Calculated properties

DD-PBE0 run on an O vacancy in amorphous Sn-Zn oxide (Sn:Zn = 1:2), 24 sampled sites that can trap electrons, Fermi level at the conduction band minimum (remark: a learned potential made the glass; not checked against measurements) finished: percentage of sites with q = 0 as the lowest-energy charge state = 79 %, percentage of sites with q = +2 as the lowest-energy charge state = 21 %